Computed values

[WC] Ni₄SiGe₃ (Pm): electronic density of states near the Fermi level (within about 0.2 eV) = 0.285 states/eV per atom
[PBE] ZrHfSiGe (Pmmm): electronic density of states near the Fermi level (within about 0.2 eV) = 0.409 states/eV per atom, ⟨v_F⟩ = 4.376 10⁵ m/s
[RPBE] Rb₄CuPBr₃ (P6̄m2), at p = 0.5 GPa: electronic density of states near the Fermi level (within about 0.2 eV) = 0.251 states/eV per atom, largest local spin magnetic moment μ_spin = 0.000 Bohr magnetons
[PBEsol] HfNb₂N₃ (P3̄m1): electronic density of states near the Fermi level (within about 0.2 eV) = 0.418 states/eV per atom
[PBEsol] cubic CaMoO₃, at p = 2 GPa (remark: doubtful): electronic density of states near the Fermi level (within about 0.2 eV) = 0.337 states/eV per atom
[vdW-DF-cx] MoReTe₄ (P6̄m2): electronic density of states near the Fermi level (within about 0.2 eV) = 0.613 states/eV per atom, spin polarisation near the Fermi level = 19.73 %, largest local spin magnetic moment μ_spin = 0.401 Bohr magnetons
[PBEsol] BaMn₂SnO₆ (P4/mmm), at p = 3 GPa: electronic density of states near the Fermi level (within about 0.2 eV) = 0.243 states/eV per atom, spin polarisation near the Fermi level = 72.73 %, largest local spin magnetic moment μ_spin = 2.852 Bohr magnetons
[optB86b-vdW] Co₂P (Fm3̄m): electronic density of states near the Fermi level (within about 0.2 eV) = 0.526 states/eV per atom, ⟨v_F⟩ = 4.861 10⁵ m/s, VRH shear modulus G = 114.4 GPa, Young's modulus (Voigt–Reuss–Hill average) = 294.8 GPa, C11 = 439.4 GPa, C12 = 128.5 GPa
[r2SCAN] SrPtSb (P6̄m2), biaxially strained by +1.5% in the (0001) plane: electronic density of states near the Fermi level (within about 0.2 eV) = 0.462 states/eV per atom, ⟨v_F⟩ = 6.485 10⁵ m/s, average in-plane stress (tensile positive) = 2.860 GPa
[PBEsol] PtCoPd (Imm2), same cell size and shape as FeCoPd: electronic density of states near the Fermi level (within about 0.2 eV) = 0.959 states/eV per atom, ⟨v_F⟩ = 3.401 10⁵ m/s, spin polarisation near the Fermi level = -40.74 %, largest local spin magnetic moment μ_spin = 1.847 Bohr magnetons, orientationally averaged unscreened plasma frequency = 6.200 eV, direction-averaged ρλ = 7.253 10⁻¹⁶ Ω m²
[r2SCAN] Ag₃Al₅ (P4/mmm), biaxially strained by +2% in the (001) plane: electronic density of states near the Fermi level (within about 0.2 eV) = 0.328 states/eV per atom, strain energy = 7.945 meV atom⁻¹, average in-plane stress (tensile positive) = 3.491 GPa
[rev-vdW-DF2] MnSiS₃, 2D slab, same cell size and shape as ZnSiS₃: electronic density of states near the Fermi level (within about 0.2 eV) = 0.461 states/eV per atom, spin polarisation near the Fermi level = -62.26 %, largest local spin magnetic moment μ_spin = 2.743 Bohr magnetons